Within scalar-relativistic r2SCAN, an isolated pair of neutral Ti and Co atoms (lowest electronic state found, spin-unrestricted) is found to have an expectation value of S² (0.2 Å apart) of 8.77, an expectation value of S² (0.25 Å apart) of 0.75, an expectation value of S² (0.3 Å apart) of 0.76, an expectation value of S² (0.35 Å apart) of 0.76, an expectation value of S² (0.4 Å apart) of 0.76 and an expectation value of S² (0.45 Å apart) of 3.75. Within scalar-relativistic r2SCAN, the xenon–platinum neutral-atom pair in isolation (lowest-lying state found, unrestricted orbitals) is found to have an expectation value of S² (0.9 Å apart) of 2.00, an expectation value of S² (1 Å apart) of 0.00, an expectation value of S² (1.1 Å apart) of 0.00, an expectation value of S² (1.2 Å apart) of 0.00, an expectation value of S² (1.3 Å apart) of 0.00 and an expectation value of S² (1.4 Å apart) of 0.00. an isolated pair of neutral Ne and Br atoms (lowest electronic state found, spin-unrestricted) was studied in scalar-relativistic r2SCAN, where its expectation value of S² (0.45 Å apart) equals 0.75, its expectation value of S² (0.5 Å apart) equals 0.75, its expectation value of S² (0.6 Å apart) equals 0.76, its expectation value of S² (0.7 Å apart) equals 0.76, its expectation value of S² (0.8 Å apart) equals 0.75 and its expectation value of S² (0.9 Å apart) equals 0.75. Within scalar-relativistic r2SCAN, the potassium–nickel neutral-atom pair in isolation (lowest-lying state found, unrestricted orbitals) is found to have an expectation value of S² (0.5 Å apart) of 0.77, an expectation value of S² (0.6 Å apart) of 0.75, an expectation value of S² (0.7 Å apart) of 0.75, an expectation value of S² (0.8 Å apart) of 0.75, an expectation value of S² (0.9 Å apart) of 0.75 and an expectation value of S² (1 Å apart) of 0.75. Within scalar-relativistic r2SCAN, an isolated pair of neutral Ne and Al atoms (lowest electronic state found, spin-unrestricted) is found to have an expectation value of S² (1.5 Å apart) of 0.77, an expectation value of S² (1.6 Å apart) of 0.77, an expectation value of S² (1.8 Å apart) of 0.77, an expectation value of S² (2 Å apart) of 0.77, an expectation value of S² (2.2 Å apart) of 0.76 and an expectation value of S² (2.4 Å apart) of 0.76. the iron–osmium neutral-atom pair in isolation (lowest-lying state found, unrestricted orbitals) was studied in scalar-relativistic r2SCAN, where its expectation value of S² (1.3 Å apart) equals 2.01, its expectation value of S² (1.4 Å apart) equals 2.01, its expectation value of S² (1.5 Å apart) equals 2.02, its expectation value of S² (1.6 Å apart) equals 6.06, its expectation value of S² (1.8 Å apart) equals 6.11 and its expectation value of S² (2 Å apart) equals 12.11. the palladium–antimony neutral-atom pair in isolation (lowest-lying state found, unrestricted orbitals) was studied in scalar-relativistic r2SCAN, where its expectation value of S² (0.8 Å apart) equals 0.75, its expectation value of S² (0.9 Å apart) equals 0.76, its expectation value of S² (1 Å apart) equals 0.76, its expectation value of S² (1.1 Å apart) equals 0.76, its expectation value of S² (1.2 Å apart) equals 3.76 and its expectation value of S² (1.3 Å apart) equals 3.76. Within scalar-relativistic r2SCAN, an isolated pair of neutral He and Li atoms (lowest electronic state found, spin-unrestricted) is found to have an expectation value of S² (2 Å apart) of 0.75, an expectation value of S² (2.2 Å apart) of 0.75, an expectation value of S² (2.4 Å apart) of 0.75, an expectation value of S² (2.6 Å apart) of 0.75, an expectation value of S² (2.8 Å apart) of 0.75 and an expectation value of S² (3 Å apart) of 0.75. the magnesium–rhenium neutral-atom pair in isolation (lowest-lying state found, unrestricted orbitals) was studied in scalar-relativistic r2SCAN, where its expectation value of S² (2 Å apart) equals 4.11, its expectation value of S² (2.2 Å apart) equals 8.82, its expectation value of S² (2.4 Å apart) equals 8.86 and its expectation value of S² (2.6 Å apart) equals 8.90. an isolated pair of neutral Al and Rh atoms (lowest electronic state found, spin-unrestricted) was studied in scalar-relativistic r2SCAN, where its expectation value of S² (1.8 Å apart) equals 0.00 and its expectation value of S² (2 Å apart) equals 0.00. Within scalar-relativistic r2SCAN, the copper–krypton neutral-atom pair in isolation (lowest-lying state found, unrestricted orbitals) is found to have an expectation value of S² (2 Å apart) of 0.76, an expectation value of S² (2.2 Å apart) of 0.75, an expectation value of S² (2.4 Å apart) of 0.75 and an expectation value of S² (2.6 Å apart) of 0.75. an isolated pair of neutral Xe atoms (lowest electronic state found, spin-unrestricted) was studied in scalar-relativistic r2SCAN, where its expectation value of S² (1.4 Å apart) equals 2.00, its expectation value of S² (1.5 Å apart) equals 2.00, its expectation value of S² (1.6 Å apart) equals 2.00, its expectation value of S² (1.8 Å apart) equals 2.00, its expectation value of S² (2 Å apart) equals 0.00 and its expectation value of S² (2.2 Å apart) equals 0.00. Within scalar-relativistic r2SCAN, the potassium–zirconium neutral-atom pair in isolation (lowest-lying state found, unrestricted orbitals) is found to have an expectation value of S² (0.25 Å apart) of 8.75, an expectation value of S² (0.3 Å apart) of 4.02, an expectation value of S² (0.35 Å apart) of 3.75, an expectation value of S² (0.4 Å apart) of 0.78, an expectation value of S² (0.45 Å apart) of 0.78 and an expectation value of S² (0.5 Å apart) of 0.78. Within scalar-relativistic r2SCAN, the fluorine–zinc neutral-atom pair in isolation (lowest-lying state found, unrestricted orbitals) is found to have an expectation value of S² (1 Å apart) of 0.75, an expectation value of S² (1.1 Å apart) of 0.75, an expectation value of S² (1.2 Å apart) of 0.75, an expectation value of S² (1.3 Å apart) of 0.75, an expectation value of S² (1.4 Å apart) of 0.75 and an expectation value of S² (1.5 Å apart) of 0.75. Within scalar-relativistic r2SCAN, the cobalt–lanthanum neutral-atom pair in isolation (lowest-lying state found, unrestricted orbitals) is found to have an expectation value of S² (0.7 Å apart) of 2.01, an expectation value of S² (0.8 Å apart) of 0.07, an expectation value of S² (0.9 Å apart) of 0.00, an expectation value of S² (1 Å apart) of 0.00, an expectation value of S² (1.1 Å apart) of 0.00 and an expectation value of S² (1.2 Å apart) of 0.00. the cobalt–antimony neutral-atom pair in isolation (lowest-lying state found, unrestricted orbitals) was studied in scalar-relativistic r2SCAN, where its expectation value of S² (0.3 Å apart) equals 0.00, its expectation value of S² (0.35 Å apart) equals 2.03, its expectation value of S² (0.4 Å apart) equals 0.00, its expectation value of S² (0.45 Å apart) equals 2.01, its expectation value of S² (0.5 Å apart) equals 2.01 and its expectation value of S² (0.6 Å apart) equals 2.01. Within scalar-relativistic r2SCAN, the silver–platinum neutral-atom pair in isolation (lowest-lying state found, unrestricted orbitals) is found to have an expectation value of S² (1.5 Å apart) of 0.76, an expectation value of S² (1.6 Å apart) of 0.76, an expectation value of S² (1.8 Å apart) of 0.75, an expectation value of S² (2 Å apart) of 0.76, an expectation value of S² (2.2 Å apart) of 0.76 and an expectation value of S² (2.4 Å apart) of 0.76. Within scalar-relativistic r2SCAN, the aluminum–arsenic neutral-atom pair in isolation (lowest-lying state found, unrestricted orbitals) is found to have an expectation value of S² (0.5 Å apart) of 0.00, an expectation value of S² (0.6 Å apart) of 0.00, an expectation value of S² (0.7 Å apart) of 0.00, an expectation value of S² (0.8 Å apart) of 0.00, an expectation value of S² (0.9 Å apart) of 0.00 and an expectation value of S² (1 Å apart) of 0.00. the argon–hafnium neutral-atom pair in isolation (lowest-lying state found, unrestricted orbitals) was studied in scalar-relativistic r2SCAN, where its expectation value of S² (1.3 Å apart) equals 1.01, its expectation value of S² (1.4 Å apart) equals 1.01, its expectation value of S² (1.5 Å apart) equals 1.01, its expectation value of S² (1.6 Å apart) equals 2.18, its expectation value of S² (1.8 Å apart) equals 2.20 and its expectation value of S² (2 Å apart) equals 2.21. Within scalar-relativistic r2SCAN, the lithium–potassium neutral-atom pair in isolation (lowest-lying state found, unrestricted orbitals) is found to have an expectation value of S² (0.6 Å apart) of 2.00, an expectation value of S² (0.7 Å apart) of 0.00, an expectation value of S² (0.8 Å apart) of 0.00, an expectation value of S² (0.9 Å apart) of 0.00, an expectation value of S² (1 Å apart) of 0.00 and an expectation value of S² (1.1 Å apart) of 0.00.